Simulation summary

When Y6AuAg5 in P2/m is calculated with DFT (PBEsol) (remark: doubtful: it relaxed to a cell whose proportions differ from the given one's by over 8%), the lowest optical phonon at the zone centre (negative if imaginary) is 35.51 cm⁻¹.
We ran HSEsol on a two-dimensional structure of Hf3 S2 Se6 Zr1 and found that its calculated widest gap near the Fermi level is 1.401 eV and its calculated gap between filled and empty levels is 1.401 eV.
When Cs1 K1 Na2 Se1 Te1 in Pm is calculated with MACE-MPA-0 (machine-learned potential), the shear modulus (Hill average) is 8.66 GPa, the Young's modulus (Hill average) is 22.27 GPa, the highest zone-centre vibration of the computed cell is 185.4 cm⁻¹, the energy of mixing from CsKNa2Te2 and CsKNa2Se2 in the P21/m structure is 9.454 meV/atom, the Poisson's ratio (Hill average) is 0.286 and the longitudinal speed of sound in a polycrystal is 2.945 km/s.
We ran hybrid DFT (HSE06) on Ga2 Pd6 Sc1 (010) in C2/m (4.5 Å film) and found that its density of states within about 0.2 eV of the Fermi level is 0.264 states/eV per atom.
We ran hybrid DFT (HSE06) on I substituting for Br (next to 2 Th) in a sheet of SrThBr6 (1 in 24) and found that its lattice constant a is 4.405 Å, its lattice constant b is 9.308 Å, its height between the outermost atoms is 9.933 Å, its mean distance from the doped site to its 2 nearest neighbours is 3.203 Å and its change in area per atom is 0.800 %.
We ran DFT (PBEsol) on a neutral zinc vacancy defect (site 2 of 3) in Ba4 Pd1 Zn3 in Pmm2 (32-atom cell) and found that its density of states within about 0.4 eV of the Fermi level is 0.886 states/eV per atom.
When a neutral Au-on-Ir antisite (site 1 of 3) in Ir5AuZn6 in Immm (24-atom cell) is calculated with EV93, the density of states within about 0.4 eV of the Fermi level is 0.383 states/eV per atom.
When Al1 Cu8 (110) in I4/mmm (10.8 Å film) is calculated with WC (remark: doubtful: it includes the strain energy of another functional's geometry), the surface energy is 1.76 J/m².
We ran DFT (r2SCAN) on a neutral lithium vacancy defect in Ge2 La1 Li1 in Pnma (32-atom cell) and found that its mean outward shift of the defect site's first shell of neighbours is -0.026 Å and its largest shift of a host atom is 0.054 Å.
We ran DFT (PBEsol) on CsBaTeF in P4/nmm and found that its formation energy is -2.13 eV per atom.
When a slab model of the (110) surface of Mg2 Mn1 S6 Sc2 (about 10 Å thick (on the ordered crystal's own axes), with Te for the outermost S) is calculated with mBEEF, the magnetic moment is 0.45 μB per atom.
We ran hybrid DFT (HSE06) on a neutral O vacancy (5-fold site) in Ac2CoSnO6 in C2/m (30-atom cell, from the pure elements) (remark: not the ground state; doubtful: it includes the strain energy of another functional's geometry) and found that its formation energy is 4.52 eV.
When Cd3 Se1 Te4 Zn2 in R3m is calculated with hybrid DFT (HSE06), the formation energy is -0.62 eV per atom.
When Cu substituting for Au (next to 12 Au) in NiAu3 in P4/mmm (1 in 24) is calculated with hybrid DFT (HSE06), the density of states within about 0.4 eV of the Fermi level is 0.427 states/eV per atom.
When a slab model of the (11-20) surface of platinum monoboride (about 9 Å thick) is calculated with DFT (r2SCAN), the density of states within about 0.2 eV of the Fermi level is 0.265 states/eV per atom.
When Co3Ni3Cu in P63/m is calculated with hybrid DFT (HSE06) (remark: doubtful: it includes the strain energy of another functional's geometry), the formation energy is -0.02 eV per atom.
When Nb1 Ta1 W4 in P-3m1 is calculated with DFT (r2SCAN), the lattice constant a is 4.524 Å and the lattice constant c is 5.567 Å.
When Al3 Cu1 Si2 Y3 (10-10) in P-62m (17.8 Å film) is calculated with hybrid DFT (HSE06) (remark: doubtful: it includes the strain energy of another functional's geometry), the surface energy is 1.26 J/m².
We ran HISS on In1 S2 Y1 in R3m and found that its calculated band gap is 1.80 eV.
We ran DFT (r2SCAN) on a neutral gold vacancy defect (next to 5 In and 3 Sn) in Au4 In4 Sb1 Sn3 in P1 (36-atom cell, from the pure elements) and found that its formation energy is 0.96 eV.
We ran DFT-LDA on C2 Mo1 Sc1 in P63/mmc (remark: doubtful: it includes the strain energy of another functional's geometry) and found that its formation energy is -0.45 eV per atom.
We ran hybrid DFT (HSE06) on In2 Ir1 O6 (001) in P42/mnm (19.7 Å film) and found that its largest spin moment on one atom is 1.368 μB.
When a neutral vanadium vacancy defect (site 2 of 3) in Cr3 Mn2 V3 in Pmmm (32-atom cell, from the pure elements) is calculated with SevenNet-l3i5 (machine-learned potential), the formation energy is 2.45 eV.
We ran DFT (r2SCAN) on lutetium at the scandium position (next to 4 As and 2 Se) in As2 Sc5 Se2 in Cmce (1 in 20) and found that its density of states within about 0.4 eV of the Fermi level is 0.751 states/eV per atom.
We ran r2SCAN+D3(BJ) on Be2H3BO5 in P1 and found that its lattice constant a is 4.412 Å, its lattice constant b is 4.426 Å, its lattice constant c is 5.246 Å, its density is 2.092 g/cm³, its mean distance to the nearest neighbour is 1.243 Å and its mean spacing of the layers is 5.242 Å. When Be2H3BO5 (berborite) is measured, the density is 2.05 g/cm³.
We ran BEEF-vdW on strontium at the calcium position in Ca2 Ru1 Zn3 in R-3m (1 in 8) and found that its density of states within about 0.4 eV of the Fermi level is 0.553 states/eV per atom.
When the (110) surface of Pt3Au in P4/mmm (7.9 Å film) is calculated with vdW-DF3-opt1, the work function is 5.83 eV.
When Co1 Ir2 Ni1 (100) in I-4m2 (3.6 Å film) is calculated with hybrid DFT (HSE06) (remark: doubtful: the run may have ended in a false, metastable or unconverged electronic or spin state), the density of states within about 0.2 eV of the Fermi level is 0.373 states/eV per atom and the spin polarisation near the Fermi level is 6.98 %.
We ran r2SCAN+D3(BJ)+SOC on Mo1 W7 in R-3m and found that its density of states within about 0.4 eV of the Fermi level is 0.468 states/eV per atom.
We ran BEEF-vdW on a slab model of the (100) surface of Ga2 Hf1 Mo2 (about 10 Å thick (on the ordered crystal's own axes), with Sn for the outermost Ga) and found that its density of states within about 0.2 eV of the Fermi level is 0.759 states/eV per atom.
We ran MACE-MPA-0 (machine-learned potential) on a neutral tin vacancy defect (site 1 of 5) in C3 Ge2 Sn5 in P3m1 (30-atom cell, from the pure elements) and found that its formation energy is 3.96 eV.
When As2 Co1 Mo1 (10-10) in P63/mmc (14.8 Å film) is calculated with OFR2, the work function is 4.78 eV.